DFT results

Calculations on a surface Hf atom (bonded to 5 O and F, and to Cl of the adsorbate; 3.4 Å below the adsorbate-free surface's top heavy atom) beside intact adsorbed TaCl5 on amorphous HfO2 surface with F at an areal density of 6.7 atoms/nm² (surface coverage 0.84 nm⁻²) with HSE06 ΔSCF on r2SCAN+rVV10 geometries (remark: its lab check passed, but had no case like this; one small patch, and a learned potential made the glass; the surface is metastable, as it has a lower form; its calibration, in a metal, may not carry over; less sure for a transition metal in a compound) yield an EB(Hf 4f7/2) (adsorbate-free surface E_vac = 0, calibrated to one experimental line) of 22.45 eV.
With r2SCAN ΔSCF on r2SCAN+rVV10 geometries, we obtain for a Hf atom (bonded to 4 Cl, and to 2 S and Zn of the surface) of intact adsorbed HfCl4 on bare zinc-blende ZnS(110) (surface coverage 0.82 nm⁻²) (remark: its lab check passed, but had no case like this; its calibration, in a metal, may not carry over; less sure, as electrons probably drifted into a level that the hole pulls down; less sure for a transition metal in a compound) an EB(Hf 4f7/2) (adsorbate-free surface E_vac = 0, calibrated to one experimental line) of 22.80 eV.
Calculations on a Hf atom (in C6H18HfN3; bonded to 3 N, and to 3 N of the surface) of the adsorbed product of the step N-H* + Hf(NMe2)4 → N-Hf(NMe2)3* + HNMe2 on θ-TaN(0001), with a full layer of NH in the places of the next N (surface coverage 1.12 nm⁻²) with PBEsol ΔSCF on r2SCAN+rVV10 geometries (remark: its lab check passed, but had no case like this; an idealized termination; the program warned about the relaxation's electronic state; the slab is probably too thin, so it may be 0.4 eV off; its calibration, in a metal, may not carry over; the product may have lower forms; less sure for a transition metal in a compound) yield a Hf 4f7/2 BE (vs. EF, one-point calibration to experiment) of 14.84 eV.
Calculations on a Hf atom (bonded to 3 N, H and C, and to Ta of the surface) of intact adsorbed HfCp(NMe2)3 on clean (110) surface of tantalum (surface coverage 0.81 nm⁻²) with r2SCAN ΔSCF on r2SCAN+rVV10 geometries (remark: its lab check passed, but had no case like this; partly dissociated, with a bond stretched by over 18%; its calibration, in a metal, may not carry over; less sure for a transition metal in a compound) yield a Hf 4f7/2 BE (vs. EF, one-point calibration to experiment) of 15.15 eV.
Calculations on a Hf atom (bonded to 4 N, and to 2 Pd of the surface) of intact adsorbed Hf(NMe2)4 on bare Pd(111) (coverage 0.95 per nm²) with RPBE ΔSCF on r2SCAN+rVV10 geometries (remark: its lab check passed, but had no case like this; its calibration, in a metal, may not carry over; less sure for a transition metal in a compound) yield a Hf 4f7/2 BE (vs. EF, one-point calibration to experiment) of 15.05 eV.